We ran SOGGA on the (110) surface plane of Mo-Ru-Cu compound Mo2RuCu (space group P4mm, tetragonal) (6.7 Å thick film) (remark: doubtful: it includes the strain energy of another functional's geometry) and found that its surface energy per unit area is 2.57 J m⁻².
We ran LDA on a neutral vacant Pt site (site 1 of 4) in Pt-Cu compound Pt2Cu (space group P3m1, trigonal) (simulation box of 36 atoms) and found that its density of states within about 0.4 eV of the Fermi energy is 0.838 states/eV per atom.